Calculated properties

formula & symmetry & system & functional & remark & reduction of the lattice thermal conductivity at 300 K [%] & added thermal resistivity at 300 K [m K/kW] \\
\hline
4H-SiC & P6$_{3}$mc, No. 186 & zinc in an interstitial position, direction-averaged, 4H stacking, 1 × 10²⁰ uncharged defects per cm³ & PBEsol (partly with r2SCAN force constants) + T-matrix and Boltzmann transport & the same calculation in r2SCAN missed its lab check; from a small supercell, whose images affect the defect strongly & 66 & 4.5 \\
zinc-blende ZnSe & - & gallium at the zinc position, q = +1, n$_{def}$ = 1 × 10²⁰ cm⁻³, no scattering by free carriers & PBEsol (partly with r2SCAN force constants) + T-matrix and Boltzmann transport & the same calculation in r2SCAN missed its lab check on dopants that give free carriers; the defect's scattering is probably a little low & 5.0 & 2.9 \\
α-Ga2O3 & R-3c & As on O's site, charge +5, As relaxed off the site, like an interstitial beside a vacancy, no free-carrier scattering, 1e20 defects/cm³, averaged over directions & HSE06 (partly with r2SCAN force constants) + T-matrix and Boltzmann transport & the same calculation in r2SCAN missed its lab check on dopants that give free carriers; the defect's scattering is probably a little low; rough, as a distortion around the defect is nearly unstable & 46 & 58 \\
zinc-blende AlP & F$\bar{4}$3m, No. 216 & hydrogen in an interstitial position, q = -1, n$_{def}$ = 1 × 10²⁰ cm⁻³, no scattering by free carriers & HSE06 (partly with r2SCAN force constants) + T-matrix and Boltzmann transport & the same calculation in r2SCAN missed its lab check on dopants that give free carriers; the defect's scattering is probably a little low; rough, as an atom is too loosely held to be harmonic & 57 & 13 \\